Simulation summary

[r²SCAN ΔSCF] a-InGaZnO4 (cooling rate 3 K/ps), O atom (neighbours Ga at 1.94 Å (which has 5 O), Ga at 1.99 Å (5 O), In at 2.24 Å (5 O), In at 2.30 Å (6 O); 1.74 Å from the defect) at an O vacancy (charge +2; the missing O was bonded to 3 Ga; nearest metals Ga at 1.7 Å, Ga at 2.1 Å, Ga at 2.7 Å, Ga at 2.7 Å and In at 3.3 Å) (remark: not checked against measurements; a learned potential made the glass; includes a lasting rearrangement of the glass; without the cell's charged background, about 0.2 eV higher per unit of positive charge): core-level O 1s binding-energy shift (relative to its element's mean in the defect-free film) = 0.01 eV
[r²SCAN ΔSCF on r²SCAN+rVV10 geometries] α-cristobalite SiO2(101) with 4.9 single silanols per nm², O atom (in Cl3GeH2HfO3; bonded to H and Ge; accepting an H bond from O, donating an H bond to O; one of 2 alike) of the adsorbed product of the step Ge-O-H* + HfCl4 → Ge-O-HfCl3* + HCl (earlier: GeCl4 binds at O-H and loses Cl as HCl, then H2O replaces the grafted group's Cl with OH, releasing HCl (three times)), coverage 0.61 per nm² (remark: not checked against measurements; the product may have lower forms): core-level O 1s binding-energy shift (relative to O bonded to 2 H in gaseous H2O) = -2.03 eV, initial-state part of the O 1s shift (relative to O bonded to 2 H in gaseous H2O) = 0.63 eV, final-state (screening) part of the O 1s shift (relative to O bonded to 2 H in gaseous H2O) = -2.66 eV